Formula; Space group; Theory; Result
orthorhombic InAsSe; No. 62; r2SCAN+rVV10; "In 5s electron count per atom (filled states) 1.1; VBM-referenced center of mass of the occupied In 5s partial DOS -5.67 eV; In 5p electron count per atom (filled states) 1.6; As 4s electron count per atom (filled states) 1.7; VBM-referenced center of mass of the occupied As 4s partial DOS -10.01 eV; As 4p electron count per atom (filled states) 3.3"
MgCrN2; P63/mmc; r²SCAN; "Cr 3d electron count per atom (filled states) 4.4; VBM-referenced center of mass of the occupied Cr 3d partial DOS -3.15 eV; N 2p electron count per atom (filled states) 4.4; VBM-referenced center of mass of the occupied N 2p partial DOS -4.18 eV"
monoclinic K2CePaSe4; No. 10; r2SCAN+rVV10; "Pa 5f electron count per atom (filled states) 1.9; centre of gravity of the occupied Pa 5f states with respect to the Fermi energy -0.87 eV; Se 4p electron count per atom (filled states) 4.7; centre of gravity of the occupied Se 4p states with respect to the Fermi energy -3.80 eV"
Pb2MgO5; Cmcm; r²SCAN; "Pb 6s electron count per atom (filled states) 0.9; VBM-referenced center of mass of the occupied Pb 6s partial DOS -6.65 eV; Pb 6p electron count per atom (filled states) 0.9; VBM-referenced center of mass of the occupied Pb 6p partial DOS -2.99 eV; O 2p electron count per atom (filled states) 5.0; VBM-referenced center of mass of the occupied O 2p partial DOS -1.75 eV"
monoclinic BaPtAuBiSb; No. 11; r2SCAN+rVV10; "Sb 5p electron count per atom (filled states) 3.9; centre of gravity of the occupied Sb 5p states with respect to the Fermi energy -3.25 eV"
tetragonal Ba2Pt3ZnSi4; No. 115; r²SCAN; "Si 3p electron count per atom (filled states) 3.2; centre of gravity of the occupied Si 3p states with respect to the Fermi energy -3.16 eV"
monoclinic CaY2ScAs4; No. 10; r²SCAN; "Y 4d electron count per atom (filled states) 1.9; Sc 3d electron count per atom (filled states) 1.7; As 4s electron count per atom (filled states) 1.6; centre of gravity of the occupied As 4s states with respect to the Fermi energy -9.67 eV; As 4p electron count per atom (filled states) 4.1; centre of gravity of the occupied As 4p states with respect to the Fermi energy -1.53 eV"
orthorhombic KSi2BO6; No. 19; r²SCAN; "O 2p electron count per atom (filled states) 5.1; VBM-referenced center of mass of the occupied O 2p partial DOS -2.86 eV"
Ba2Cu3AuSb4; P-4m2; r²SCAN; "Sb 5s electron count per atom (filled states) 1.8; centre of gravity of the occupied Sb 5s states with respect to the Fermi energy -9.42 eV; Sb 5p electron count per atom (filled states) 4.1; centre of gravity of the occupied Sb 5p states with respect to the Fermi energy -2.94 eV"
rhombohedral TlBi(SO4)2; No. 148; r²SCAN; "Tl 6s electron count per atom (filled states) 2.0; VBM-referenced center of mass of the occupied Tl 6s partial DOS -1.94 eV; Tl 6p electron count per atom (filled states) 0.4; VBM-referenced center of mass of the occupied Tl 6p partial DOS -3.49 eV; Bi 6s electron count per atom (filled states) 1.9; VBM-referenced center of mass of the occupied Bi 6s partial DOS -8.22 eV"
trigonal Ca6Mg2In; No. 164; r²SCAN; "In 5s electron count per atom (filled states) 1.7; centre of gravity of the occupied In 5s states with respect to the Fermi energy -5.21 eV; In 5p electron count per atom (filled states) 3.7; centre of gravity of the occupied In 5p states with respect to the Fermi energy -1.28 eV"
hexagonal Cs3AgPo; No. 176; r2SCAN+rVV10; "Cs 5p electron count per atom (filled states) 6.0; centre of gravity of the occupied Cs 5p states with respect to the Fermi energy -10.88 eV; Ag 4d electron count per atom (filled states) 9.9; centre of gravity of the occupied Ag 4d states with respect to the Fermi energy -4.81 eV; Po 6p electron count per atom (filled states) 5.3; centre of gravity of the occupied Po 6p states with respect to the Fermi energy -2.51 eV"
tetragonal Cs4(SH)2Se; No. 139; r2SCAN+rVV10; "S 3p electron count per atom (filled states) 5.0; VBM-referenced center of mass of the occupied S 3p partial DOS -1.96 eV"
triclinic C10H7Br3N2O; No. 2; r2SCAN+rVV10; "N 2p electron count per atom (filled states) 2.9; VBM-referenced center of mass of the occupied N 2p partial DOS -4.94 eV; Br 4p electron count per atom (filled states) 5.0; VBM-referenced center of mass of the occupied Br 4p partial DOS -1.90 eV"
rhombohedral SrPd4GaSn2; No. 166; r²SCAN; "Sn 5s electron count per atom (filled states) 1.4; centre of gravity of the occupied Sn 5s states with respect to the Fermi energy -7.71 eV; Sn 5p electron count per atom (filled states) 2.8; centre of gravity of the occupied Sn 5p states with respect to the Fermi energy -3.05 eV"
trigonal BaGaSnH; No. 156; r²SCAN; "Ba 5p electron count per atom (filled states) 6.0; VBM-referenced center of mass of the occupied Ba 5p partial DOS -13.69 eV; Ga 4s electron count per atom (filled states) 1.1; VBM-referenced center of mass of the occupied Ga 4s partial DOS -6.97 eV; Ga 4p electron count per atom (filled states) 2.3; VBM-referenced center of mass of the occupied Ga 4p partial DOS -3.36 eV"
tetragonal LaCu2Al9; No. 141; r²SCAN; "La 5d electron count per atom (filled states) 2.3; centre of gravity of the occupied La 5d states with respect to the Fermi energy -2.69 eV; La 4f electron count per atom (filled states) 0.2; centre of gravity of the occupied La 4f states with respect to the Fermi energy -1.19 eV; Cu 3d electron count per atom (filled states) 9.7; centre of gravity of the occupied Cu 3d states with respect to the Fermi energy -4.30 eV"
tetragonal Nb5GaAs2; No. 140; r²SCAN; "As 4s electron count per atom (filled states) 1.4; centre of gravity of the occupied As 4s states with respect to the Fermi energy -12.44 eV; As 4p electron count per atom (filled states) 3.5; centre of gravity of the occupied As 4p states with respect to the Fermi energy -4.74 eV"
monoclinic Ta2WTe6; No. 12; r2SCAN+rVV10; "Ta 5d electron count per atom (filled states) 4.1; centre of gravity of the occupied Ta 5d states with respect to the Fermi energy -2.69 eV; W 5d electron count per atom (filled states) 5.2; centre of gravity of the occupied W 5d states with respect to the Fermi energy -2.43 eV; Te 5s electron count per atom (filled states) 1.8; centre of gravity of the occupied Te 5s states with respect to the Fermi energy -11.46 eV"
tetragonal La2Pd5Cu2Ag; No. 127; r²SCAN; "La 5d electron count per atom (filled states) 2.1; centre of gravity of the occupied La 5d states with respect to the Fermi energy -3.28 eV; La 4f electron count per atom (filled states) 0.2; centre of gravity of the occupied La 4f states with respect to the Fermi energy -2.59 eV; Pd 4d electron count per atom (filled states) 9.3; centre of gravity of the occupied Pd 4d states with respect to the Fermi energy -3.05 eV"
tetragonal La2AlSn8; No. 123; r²SCAN; "Sn 5s electron count per atom (filled states) 1.5; centre of gravity of the occupied Sn 5s states with respect to the Fermi energy -6.90 eV; Sn 5p electron count per atom (filled states) 2.4; centre of gravity of the occupied Sn 5p states with respect to the Fermi energy -2.81 eV"
BaAu2In; P63/mmc; r²SCAN; "In 5p electron count per atom (filled states) 2.6; centre of gravity of the occupied In 5p states with respect to the Fermi energy -2.82 eV"
Hf2TaAl; P4/mmm; r²SCAN; "Hf 5d electron count per atom (filled states) 3.1; centre of gravity of the occupied Hf 5d states with respect to the Fermi energy -2.05 eV; Ta 5d electron count per atom (filled states) 4.1; centre of gravity of the occupied Ta 5d states with respect to the Fermi energy -1.75 eV; Al 3p electron count per atom (filled states) 2.4; centre of gravity of the occupied Al 3p states with respect to the Fermi energy -2.86 eV"
TaZn; Cmme; r²SCAN; "Ta 5d electron count per atom (filled states) 4.2; centre of gravity of the occupied Ta 5d states with respect to the Fermi energy -2.13 eV; Zn 3d electron count per atom (filled states) 9.9; centre of gravity of the occupied Zn 3d states with respect to the Fermi energy -7.68 eV"